Calculated properties

When the loss of F⁻ from InH2F on gas-phase electron attachment to leave neutral InH2 is calculated with r²SCAN-D4//ωB97X-D3(BJ) (remark: not checked against measurements), the minimum energy thermochemically required for the reaction at 0 K is 1.76 eV.
When a C atom (in C3H7O2Si; bonded to H and 2 O) of the adsorbed product of the step O-SiMe2(NMe2)* + HCOOH → O-SiMe2(O2CH)* + HNMe2 (earlier: SiMe2(NMe2)2 binds at O-H and loses NMe2 as HNMe2) on α-cristobalite SiO2(101) surface with 4.9 single silanol groups per nm² (surface coverage 0.61 nm⁻²) is calculated with PBEsol ΔSCF on r²SCAN+rVV10 geometries (remark: its lab check passed, but had no case like this; the product may have lower forms; less sure, as electrons probably drifted into a level that the hole pulls down), the C 1s core-level binding energy (CLBE, from the surface's pre-adsorption vacuum level, aligned to one measured peak) is 295.31 eV.
When OH⁻ formation via the gas-phase ion-pair process Sn(OH) + e → OH⁻ + Sn⁺ + e is calculated with PBE0-D3(BJ)//ωB97X-D3(BJ) (remark: not checked against measurements), the minimum energy thermochemically required for the reaction at 0 K is 9.21 eV.
When the reaction HCOO* → HCO* + O* on Rh(211) is calculated with optB88-vdW//rev-vdW-DF2 (remark: the same calculation in rev-vdW-DF2 missed its lab check), the activation energy (E_a) relative to the adsorbed reactant state is 1.44 eV.
When a Zn atom (with a share of the trapped electrons; neighbours O at 1.95, 1.99 and 2.04 Å; nearest metal Zn at 2.47 Å; 1.82 Å from the defect) at an O vacancy (charge 0; the missing O was bonded to 1 Ga and 3 Zn; nearest metals Ga at 1.6 Å, Zn at 1.8 Å, Zn at 1.8 Å, Zn at 3.1 Å and Ga at 3.4 Å) in non-crystalline InGaZnO4 formed by cooling at 3 kelvin per picosecond is calculated with HSE06 ΔSCF on r²SCAN geometries (remark: not checked against measurements; a learned potential made the glass), the Zn 2p core-level binding energy shift relative to the Zn average in the defect-free film is 0.09 eV.
When w-Ga0.75Sc0.25N:In with In at 16.7% of cation sites (cell and ions relaxed to zero stress, single Ga28Sc12In8N48 SQS cell) is calculated with r2SCAN (remark: not checked against measurements), the kt² is 6.6 %.
When stepped Ir(211) with one Ir atom at a depth of 0.7 Å replaced by Sn is calculated with r²SCAN+rVV10 on rescaled rev-vdW-DF2 geometries (remark: the same calculation in rev-vdW-DF2 missed its lab check on pure metals), the substitutional energy of Sn at the Ir site (reference states: crystalline α-Sn and Ir) is -1.57 eV and the seg. energy (ref. like site at depth 4.6 Å, negative favors this site) is -2.25 eV.
We ran r²SCAN+rVV10 on the Mg-for-Al and O-for-N co-substitution pair at the (11-20) 180° domain wall of wurtzite-structure AlN (armchair polarity inversion boundary, defect pair with q = 0 at (0.333, 0.667, 0) and (0.333, 0.667, -0.5) in nonpolar parent coordinates, areal pair density 1/(107 Å²)) and found that its shortest oxygen bond in the energetically preferred domain is 1.90 Å and its Bader charge on O in the energetically favoured domain is -1.79 e.
We ran a collision-limit estimate on ωB97M-V//PBE0-D3(BJ) on the gas-phase reaction Ge(GeH3)Cl3 → GeCl3 + GeH3 (remark: not checked against measurements) and found that its log10 of the upper limit to the high-pressure-limit rate constant (s⁻¹) at 200 °C is -11.5, its log10 of the upper limit to the high-pressure-limit rate constant (s⁻¹) at 300 °C is -6.2 and its log10 of the upper limit to the high-pressure-limit rate constant (s⁻¹) at 400 °C is -2.6.
We ran transition-state theory on r²SCAN+rVV10 on a single Mo adatom on Cu(111) (remark: this method missed its lab check on barriers; only a scale, as the barrier is under 3 kT) and found that its single-path hopping rate in the most favorable direction at 25 °C is 5.2e+11 s⁻¹, its single-path hopping rate in the most favorable direction at 100 °C is 6.1e+11 s⁻¹, its single-path hopping rate in the most favorable direction at 250 °C is 7.3e+11 s⁻¹ and its single-path hopping rate in the most favorable direction at 400 °C is 8.1e+11 s⁻¹.
When the Ag–Hf pair (neutral atoms, isolated) (spin-polarized (unrestricted), lowest state found) is calculated with scalar-relativistic PBE0 (remark: unlike r2SCAN's), the N_α − N_β at R = 2.2 Å is 1.
We ran rev-vdW-DF2 on SiH4 adsorbed on bare Ti(0001) (coverage 0.84 per nm², reacted: split into SiH (on Ti) and 3 × H (on Ti), 3 Si-H bonds opened) (remark: the program warned about an electronic state) and found that its shortest bond from adsorbate Si to surface Ti is 2.51 Å.